{"compound": "pristine C54 TiSi₂(001)", "system": "surface Si atom (bonded to 2 Si and 4 Ti, and to C of the adsorbate; level with the adsorbate-free surface's top heavy atom) beside intact adsorbed CF3COOH, adsorbed at a surface density of 0.64 × 10¹⁴ per cm²", "method": "r2SCAN on r2SCAN+rVV10 geometries", "remark": "the thin slab distorts; the surface is metastable, as it has a lower form", "ground-state Bader charge of Si [e]": 0.07, "q_Bader(Si) with the core hole (hole charge included) [e]": -0.60}
{"compound": "O adatom on Ti(0001)", "method": "r2SCAN+rVV10", "remark": "this method missed its lab check on barriers", "E_a for hopping along the fast-diffusion direction [eV]": 0.645}
{"compound": "the reaction CF4* → CF3* + F* on Rh(211)", "method": "rev-vdW-DF2", "F-C separation at the saddle point for the dissociating bond [Å]": 2.22, "abs(ν_imag) at the TS, rigid slab [cm⁻¹]": 99, "Bader charge on the adsorbate in the transition state (net) [e]": -0.47, "ZPE difference between transition state and initial state [eV]": -0.09}
{"compound": "gas-phase ion-pair formation e⁻ + GaMe2(CH2tBu) → GaMe(CH2tBu)⁺ + CH3⁻ + e⁻", "method": "B2GP-PLYP-D3(BJ)//ωB97X-D3(BJ)", "remark": "not checked against measurements", "thermochemical threshold E_th(0 K) [eV]": 8.76}
{"compound": "4-layer stack of H-MoTe2 in AbA BcB AbA BcB stacking", "system": "anions in capital letters, lowest plane first, gate-doped equally from both sides, carrier distribution at 300 K, atoms not allowed to move", "method": "r2SCAN+rVV10", "remark": "not checked against measurements", "carrier fraction in layer 1 (counted from the bottom) at 0.3×10¹³ cm⁻² electron doping": 0.20, "carrier fraction in layer 2 (counted from the bottom) at 0.3×10¹³ cm⁻² electron doping": 0.27, "carrier fraction in layer 3 (counted from the bottom) at 0.3×10¹³ cm⁻² electron doping": 0.39, "carrier fraction in layer 4 (counted from the bottom) at 0.3×10¹³ cm⁻² electron doping": 0.13, "carrier fraction in layer 1 (counted from the bottom) at 1×10¹³ cm⁻² electron doping": 0.25, "carrier fraction in layer 2 (counted from the bottom) at 1×10¹³ cm⁻² electron doping": 0.24}
{"compound": "CH₂C* dissociation into CH₂* and C* on the Al-terminated Al₃Ti(110) surface", "method": "harmonic transition-state theory on r2SCAN+rVV10//rev-vdW-DF2", "remark": "the same calculation in rev-vdW-DF2 missed its lab check on barriers; the saddle has no imaginary mode on a rigid slab", "log10 k_fwd (s⁻¹) at 200 °C": -2.1, "log10 k_fwd (s⁻¹) at 300 °C": 0.5, "log10 k_fwd (s⁻¹) at 400 °C": 2.4, "log10 of the reverse rate constant in s⁻¹ at 300 °C, per site at unit coverages": 5.2}
{"compound": "GaInO₄Zn", "space_group": "P2/m, no. 10", "system": "tin-on-gallium substitution neighboring a vacancy on the zinc sublattice, Ga and Zn ordered in rows, charge 0, spin 1/2, about C1 symmetry, nucleus: Sn with 5 O at 1.95 to 2.05 Å, part of the defect, 4.84 Å from the atom with the most spin", "method": "DD-PBE0 on HSE06 geometries", "remark": "this charge is never the stable one; the isotropic part lacks core polarization", "isotropic component of the tin-119 hyperfine tensor [MHz]": 4.90, "A_dip(¹¹⁹Sn) (A∥ = A_iso + 2A_dip) [MHz]": -0.28}
{"compound": "diamond cubic Si", "system": "platinum at a substitutional site neighboring tin at a substitutional site, total spin moment of 0 μB in the +2 charge state and 1 μB in the +1 charge state", "method": "r²SCAN", "remark": "one charge would lose its carrier to a band; such values missed their lab check", "free-to-bound emission linewidth at 0 K (electron capture in charge state +2) [eV]": 0.05}
{"compound": "gas-phase dissociative electron attachment e⁻ + B(OiPr)3 → B(OiPr)2 + OiPr⁻", "method": "ωB97M-V//ωB97X-D3(BJ)", "remark": "not checked against measurements", "thermochemical threshold E_th(0 K) [eV]": 4.18}
{"compound": "gas-phase ion-pair formation e⁻ + Si(OMe)3(O2CH) → Si(OMe)3⁺ + O2CH⁻ + e⁻", "method": "PBE0-D3(BJ)//ωB97X-D3(BJ)", "remark": "not checked against measurements", "thermochemical threshold E_th(0 K) [eV]": 8.04}
{"compound": "pristine Cu(111)", "system": "reaction MoCl5 → MoCl4* + Cl* at a full inhibitor layer of acetic acid (bound by AcOH → C2H3O2* + ½ H2; 6.7 per nm²), 1.48 nm² of surface per supercell", "method": "r2SCAN+rVV10", "remark": "the inhibitors move aside, over an unknown barrier", "reacting Mo-Cl distance at the transition state [Å]": 2.64, "reacting Cl-Cu distance at the transition state [Å]": 2.83}
{"compound": "Sc3Cu4Si4", "space_group": "Immm", "system": "r2SCAN structure, axes a < b < c", "method": "LAK", "ρ₀λ product along a (constant mean free path approximation) [×10⁻¹⁶ Ω m²]": 21.5, "(ρ₀λ)_b, constant mean free path [×10⁻¹⁶ Ω m²]": 25.2, "ρ₀λ product along c (constant mean free path approximation) [×10⁻¹⁶ Ω m²]": 49.9, "ρλ product (constant mean free path, from the direction-averaged conductivity) [×10⁻¹⁶ Ω m²]": 28.3}
{"compound": "CuAu", "space_group": "P4/mmm", "system": "antiphase boundary on (111), with a shift of 1/2[10-1]", "method": "RPBE on r2SCAN geometries", "remark": "the same calculation in r2SCAN missed its lab check", "fault energy per unit area [mJ/m²]": 68.3}
{"compound": "amorphous Si3N4 with 4.3 NH2 and 4.3 NH per nm²", "system": "full inhibitor layer of imidazole (bound by imidazole → C3H3N2* + H*, opening a bond of the surface), 1.16 nm² cell, 1.7 molecules per nm²", "method": "r2SCAN+rVV10", "remark": "one more molecule would fit; one patch of a glass that a learned potential made; sensitive to the site; the slab has a lower form; this layer may not form", "diameter of the largest hole left once the weakest-bound molecule is removed [Å]": 8.6, "fraction of the surface shadowed by the molecules' van der Waals spheres": 0.40, "maximum opening diameter [Å]": 6.1, "average layer height above the surface, taken at the molecules' uppermost atoms [Å]": 3.6}
{"compound": "Ga–P bond cleavage in Ga(OH)₂(H₂O)-PH₂ (a cluster model of GaP) by OH⁻ in aqueous solution", "system": "with 2 extra water molecules treated explicitly, 1 mol L⁻¹ etchant, via hydrolysis", "method": "ωB97M-V/SMD//B3LYP-D4", "remark": "this method missed its lab check; includes the metal's uptake of water; the metal may hold too few waters", "reactant complex (RC) electronic energy relative to infinitely separated reactants [kJ/mol]": -129.2, "electronic energy of the first transition state relative to the separated reactants (Ga-O forms and Ga-P breaks) [kJ/mol]": -32.9, "electronic energy of the intermediate relative to the separated reactants (with the bond broken and no new group other than water on the metal) [kJ/mol]": -43.6, "relative electronic energy of TS2 (H transfer, separated reactants as zero) [kJ/mol]": -38.4, "electronic energy change from the isolated reactants to the product complex [kJ/mol]": -120.2}
{"compound": "a-InGaO (In:Ga = 1:1)", "system": "Ga atom (bonded to 5 O at 1.82 to 2.15 Å), pristine, quenched model 1", "method": "r²SCAN", "remark": "such values missed their lab check; a learned potential made the glass", "⁷¹Ga C_Q [MHz]": -19.4, "quadrupole asymmetry parameter η": 0.34}
{"compound": "reaction InOF(g) → InO(g) + F(g)", "method": "B2GP-PLYP-D3(BJ)//ωB97X-D3(BJ)", "remark": "not checked against measurements", "D_0 [eV]": 4.05}
{"compound": "gaseous ZrCl2⁻", "system": "doublet, anion of: zirconium dichloride", "method": "ωB97X-D3(BJ)", "harm. freq. (mode 1/4, ascending) [cm⁻¹]": 41, "harm. freq. (mode 2/4, ascending) [cm⁻¹]": 42, "harm. freq. (mode 3/4, ascending) [cm⁻¹]": 303, "harm. freq. (mode 4/4, ascending) [cm⁻¹]": 353}
{"compound": "H interstitial in amorphous In-Ga-Zn-O (In:Ga:Zn = 10:1:1)", "method": "DD-PBE0", "remark": "a learned potential made the glass; not checked against measurements; in r2SCAN it would probably ionise first at some sites", "standard deviation over sites of the lowest single-hop migration barrier for H moving between metal atoms, charge state -1 [eV]": 0.42}
{"compound": "clean Si(001)-2×1", "system": "reaction SiH4(g) → SiH3* + H* (dissociative adsorption; SiH3 goes to the Sb atom and H to the Si atom) at the two atoms of one dimer (bare Si and bare Sb), 2.36 nm² cell", "method": "rev-vdW-DF2//r2SCAN+rVV10", "remark": "not checked against measurements", "E_ads of the unreacted molecule (negative = bound) [eV]": -0.28, "reaction energy for the lowest-energy site found, from separated reactants to product [eV]": -0.68}
{"compound": "Y-doped tetragonal (P42/nmc) Hf₀.₅Zr₀.₅O₂ with Y on 6.25% of cation sites and compensating vacancies on 1.56% of O sites", "system": "film constrained in plane to the (001) net of the polar phase, biaxially strained by -1%, own lowest-energy orientation, alloy modeled by one Hf₁₅Zr₁₅Y₂O₆₃ SQS", "method": "r²SCAN", "remark": "the same calculation in r2SCAN+rVV10 missed its lab check", "energy difference from the polar Pca2_1 film, E − E_film(Pca2_1) [meV per formula unit]": 25.7}
{"compound": "methylated amorphous SiO2 (a model of SiOCH), with 2.8 Si-CH3 and 1.4 OH per nm²", "system": "reaction O-H* + SiMe2(C2H4CF3)(NMe2) → O-SiMe2(C2H4CF3)* + HNMe2 (SiMe2(C2H4CF3)(NMe2) = (dimethylamino)dimethyl(3,3,3-trifluoropropyl)silane), 1.45 nm² cell", "method": "rev-vdW-DF2//r2SCAN+rVV10", "remark": "r2SCAN+rVV10 missed its lab check on barriers; one patch of a glass that a learned potential made; the slab may have a lower form", "activation barrier relative to the adsorbed state [eV]": 0.50, "ΔE_TS (vs. separated reactants) [eV]": -0.38}
{"compound": "substitutional Ga on an In site near the amorphous HfO₂/amorphous In₂O₃ interface", "system": "3.1 Å from interface 1 on the amorphous In₂O₃ side", "method": "HISS", "remark": "one site in one model; the glass itself may hold the carrier; the same calculation in HSE06 missed its lab check", "thermodynamic charge-state transition energy (+2/0) measured from the valence band top of amorphous In₂O₃ [eV]": 2.05}
{"compound": "HfO₄Zr", "space_group": "Pc, no. 7", "system": "gallium-on-hafnium substitution, total spin moment of 1 μB in the -2 charge state and 0 μB in the -3 charge state", "method": "HISS", "remark": "one charge is never the lowest (negative U); the same atoms are lower as another defect; the host also self-traps holes; such values missed their lab check", "PL band width W(0 K) for hole capture by the -3 state [eV]": 0.58}
{"compound": "isolated Sb⁰–Au⁰ atom pair", "system": "lowest potential curve found, separated-atom asymptote set to zero", "method": "scalar-relativistic r2SCAN", "remark": "not checked against measurements", "energy relative to the separated atoms at R = 1.5 Å [eV]": 35.25, "energy relative to the separated atoms at R = 1.6 Å [eV]": 21.53, "energy relative to the separated atoms at R = 1.8 Å [eV]": 6.767, "energy relative to the separated atoms at R = 2 Å [eV]": 0.593, "energy relative to the separated atoms at R = 2.2 Å [eV]": -1.795, "energy relative to the separated atoms at R = 2.4 Å [eV]": -2.506}
{"compound": "Ge–O bond cleavage in Ge(OH)F₂-OGe(OH)₃ (a cluster model of GeO₂) by OH⁻ in aqueous solution", "system": "associative attack at 1 molar etchant, with 3 more water molecules included explicitly", "method": "ωB97M-V/SMD//B3LYP-D4", "remark": "this method missed its lab check; the change with temperature is unreliable", "Gibbs free energy barrier at 80 °C (largest rise from the reactants or any preceding minimum) [kJ/mol]": 60.9, "log10 of the Eyring rate constant per bond (s⁻¹) at 80 °C and 1 M etchant": 3.9}
{"compound": "amorphous HfO₂ with 6.7 OH groups/nm²", "system": "surface O atom (bonded to Hf, and to Si of the adsorbate; accepting an H bond from O; level with the adsorbate-free surface's top heavy atom) beside the adsorbed product of the step O-H* + SiMe3(NMe2) → O-SiMe3* + HNMe2, adsorbed at a surface density of 0.84 × 10¹⁴ per cm²", "method": "PBEsol ΔSCF on r2SCAN+rVV10 geometries", "remark": "its lab check passed, but had no case like this; one small patch, and a learned potential made the glass; the product may have lower forms", "binding energy E_b of the oxygen 1s level with respect to the vacuum level of the surface without adsorbates (calibrated to one measured line) [eV]": 534.99, "ΔE_B(O 1s) relative to the substrate line [eV]": 0.48}
{"compound": "gaseous TiHCl", "system": "name: chlorohydridotitanium", "method": "B2GP-PLYP-D3(BJ)//ωB97X-D3(BJ)", "remark": "not checked against measurements; a ground state's spin is unsure", "AEA [eV]": 0.83, "VDE (anion) [eV]": 0.97}
{"compound": "4H-CSi", "system": "fluorine-on-carbon substitution neighboring a phosphorus-on-silicon substitution, 4H polytype, charge 0, C1 symmetry, local vibrational mode: the only one, mostly of atoms other than the defect's F and P, in a phonon gap", "method": "r²SCAN", "remark": "its lab check passed, but had no case like this", "harmonic wavenumber shift on replacing ¹²C with ¹³C at a neighboring site 1.89 Å from the defect P atom [cm⁻¹]": -19.1}
{"compound": "rutile (O₂Ti)", "system": "chlorine-on-oxygen substitution", "method": "DD-RSH-CAM", "remark": "this method missed its lab check on levels", "PL band width W(300 K) for hole capture by the 0 state [eV]": 0.71}
{"compound": "free-standing GaSe monolayer with P at the Se site", "method": "r2SCAN+rVV10", "remark": "such values missed their lab check", "donor level (+/0) above E_v [eV]": 0.01, "donor level (+/0) below E_c [eV]": 2.58, "Fermi-level position of the +1/0 charge-state transition, with the vacuum level as zero [eV]": -6.07, "acceptor level (0/-) above E_v [eV]": 0.97, "acceptor level (0/-) below E_c [eV]": 1.62, "Fermi-level position of the 0/-1 charge-state transition, with the vacuum level as zero [eV]": -5.11}
{"compound": "YPd", "space_group": "Cmcm", "system": "axes a < c < b", "method": "GGA-PBEsol", "lattice parameter a [Å]": 3.675, "lattice constant b [Å]": 10.393, "lattice parameter c [Å]": 4.521}